Computed values

Stillinger-Weber (force field) predicts that a (100)-oriented surface of Zn₃S₂Se (Imm2, orthorhombic) (d_slab = 7.7 Å) has a surface energy of 1.08 J/m2.

DFT-PBEsol predicts that a (010)-oriented surface of In₂Ga₂P₃Bi (Cm, monoclinic) (d_slab = 4.1 Å) has a mean distance to the nearest neighbour of 2.404 Å, a distance between the film's outermost nuclei of 3.272 Å and a shortest distance between two atoms of 2.289 Å.

DFT-PBE predicts that a (100)-oriented surface of rutile-type iridium(IV) oxide (d_slab = 17.9 Å) (remark: doubtful: it includes the strain energy of another functional's geometry) has a surface energy of 1.89 J/m2.

DFT-PBEsol gives HfMg₂SiAs₄ (I4̄, tetragonal) a density of 4.541 g/cm³, a mean distance to the nearest neighbour of 2.453 Å, a lattice constant a of 5.926 Å, a lattice constant c of 11.55 Å, a mean distance from Si to its 4 nearest neighbours of 2.357 Å and a mean distance from Hf to its 4 nearest neighbours of 2.563 Å.

rev-vdW-DF2 gives Mg substituting for Sb in ScGe₂SbTe₅ (P3m1, trigonal) (1 out of 4) a lattice constant a of 4.190 Å, a lattice constant c of 17.15 Å, a mean distance from the doped site to its 6 nearest neighbours of 3.021 Å and a change in volume per atom of -0.637 %.

optB88-vdW predicts that a neutral B-site vacancy (site 2 of 2) in boron nitride (P6̄m2, hexagonal) (36-atom host supercell) (remark: doubtful: the moment doesn't fit the electron count, so bands are partly filled on this k-mesh) has a net spin moment of the cell of 0.776 μB and a largest spin moment on one atom of 0.190 μB.

PBE+D4 gives AuAgIn (F-43m) a density of states within about 0.2 eV of the Fermi level of 0.383 states/eV per atom and a mean Fermi velocity of 11.46 10⁵ m/s.

WC predicts that InGa5As3Sb3 (Cm) has a volume of 27.0 Å³/atom.

DFT-r2SCAN predicts that a neutral Mo vacancy in WMoTe4 (P21/m) (24-atom cell) has a density of states within about 0.4 eV of the Fermi level of 0.398 states/eV per atom.

PET-OMAD-S (machine-learned potential) gives Cl substituting for S in ordered ZnS₀.₅Se₀.₅ (P4̄m2, tetragonal) (1 out of 8) a substitution energy of 0.64 eV.

DFT-r2SCAN gives a (112̄0)-oriented surface of ordered Sr₀.₂Ca₀.₈S (R3̄m, rhombohedral) (d_slab = 8.1 Å) an electron affinity of 1.88 eV.

PBEsol+D3(BJ) predicts that a (010)-oriented surface of Zn₃CaO₄ (Amm2, orthorhombic) (d_slab = 11.8 Å) (remark: doubtful: the cells may differ in a second way, such as a distortion that only some of them made, so their differences needn't come from the stated change) has a computed band gap of 1.27 eV.